First-principles data

When a (101) slab of orthorhombic Rb₂BiMoO₄(PO₄) (Ibca) (top layer a half-occupied layer of O, then O, a half-occupied layer of O and Rb) is calculated with r2SCAN, the height of occupied surface states above the valence-band maximum (VBM) is 0.41 eV and the direction-averaged surface stress (tensile positive) is 0.5 N/m. When a statistically disordered mixed crystal of LuₓBi₁₋ₓVO₄ (x = 0.1) (I4₁/a) is calculated with HSE06, the energy gap to the conduction band edge at the zone-boundary point k = (0.5, 0, 0.5) is 3.37 eV and the band gap to the lowest conduction state at the zone centre (Γ) is 3.60 eV. When a substitutional selenium impurity at the arsenic site in orthorhombic zinc monoarsenide (Pbca) is calculated with r²SCAN with HSE06 band edges, the (1−/1+) defect level above the top of the valence band is 0.66 eV and the (1−/1+) defect level below the bottom of the conduction band is 0.24 eV. We ran r2SCAN on a (112̄0) slab of hexagonal Mg₈ZnN₆ (magnesium zinc nitride) (P6₃/mcm) (top layer Mg₆N₃, then Mg₄Zn₂N₆, from the bulk band edges) and found that its E_vac − E_CBM is 2.50 eV. When a dilute Rh dopant in cubic Ta₄C₃N (Pm3̄m) is calculated with r2SCAN (remark: it replaces Ta), the ΔH_sol at saturation is 2.19 eV and the change in volume on solute incorporation is 0.9 Å³ per solute atom. We ran r²SCAN+rVV10 on triclinic C₁₀H₁₀O₅Pb (P1̄) and found that its monolayer ionization energy is 5.51 eV, its electron affinity of an isolated layer is 1.34 eV, its monolayer thickness excluding van der Waals radii is 10.27 angstrom, its layer-to-layer distance in the crystal is 9.20 angstrom and its closest atomic contact between neighboring layers is 2.00 angstrom. When a substitutional zirconium impurity at the yttrium site in rhombohedral La₃YO₆ (lanthanum yttrium oxide) (R3̄) (site 3a at 0 0 0) is calculated with r²SCAN with HSE06 band edges (remark: further charges may be stable), the emission bandwidth at 300 K for hole capture by a center of charge 0 is 0.62 eV. We ran r2SCAN on a (101̄1) slab of rhombohedral Ti₂FeRhSb₂ (titanium iron rhodium antimonide) (R3m) (top layer Sb, then Ti and Fe) and found that its work function is 4.39 eV. We ran r²SCAN+rVV10 on rhombohedral ordered Ba₀.₂₅Ca₀.₇₅I₂ (R3̄m) and found that its exfoliation energy (E_exf) is 9.5 meV/Å^2, its exfoliation energy per atom is 59 meV/atom, its monolayer ionization energy is 7.07 eV and its electron affinity of an isolated layer is 2.79 eV. When a (110) slab of antiperovskite Ni₃InN (top layer a half-occupied layer of Ni, then NiInN) is calculated with r2SCAN, the work function is 4.71 eV. When trigonal intermetallic SrCaNi₃ (P3m1) is calculated with r²SCAN+rVV10, the monolayer thickness excluding van der Waals radii is 4.56 angstrom, the strain ε of the layer when freed from the bulk is 0.3 %, the layer-to-layer distance in the crystal is 8.32 angstrom and the closest atomic contact between neighboring layers is 4.33 angstrom. When a small electron polaron in tetragonal SrBe₂N₂ (strontium beryllium nitride) (I4/mcm) is calculated with r2SCAN (remark: no self-trapped carrier was found), the polaron stabilization energy is 0.00 eV. We ran DD-RSH-CAM on a substitutional bismuth impurity at the silicon site in α-quartz silicon(IV) oxide (P3₂21) and found that its zero-phonon line for electron capture in charge state 0 is 5.47 eV, its Franck-Condon shift dFC for capture of an electron by a center of charge 0 is 1.35 eV, its average phonon energy for electron capture in charge state 0 is 96 meV, its classical activation energy for non-radiative electron capture by a centre of charge 0 is 3.14 eV, its PL peak position for radiative electron capture by the 0 charge state is 4.12 eV and its PL FWHM (300 K, electron capture, initial charge 0) is 0.87 eV. We ran r²SCAN with HSE06 band edges on a substitutional phosphorus impurity at the sulfur site in rhombohedral RbPt₂S₃ (rubidium platinum sulfide) (R3̄m) (in the growth that favours it most) and found that its energy of defect formation with the Fermi level at the gap centre is 1.18 eV. We ran r2SCAN on the (01-11) surface of K2GeF6 (P-3m1) (ending in 2 F over F) and found that its height of occupied surface states above the valence-band maximum (VBM) is 0.31 eV and its direction-averaged surface stress (tensile positive) is 0.3 N/m. We ran HSE06 on molybdenum interstitial migration in monoclinic zirconium(IV) oxide (P2₁/c) (monoclinic, q=+2, unpaired electrons: 2) (remark: In HSE06 the form with 0 unpaired electrons is 0.13 eV lower, and its own barrier is 3.35 eV) and found that its energy barrier for migration along [1 0 1] is 2.49 eV.